DFT results

At the EAM (force field) level, Co2Cu4AgAl [Pmm2] (remark: doubtful: the cell and its end members may not have kept one structure) shows an energy of mixing from Co2Cu5Al and Co2Ag5Al in the Pmm2 structure of 26.18 meV/atom.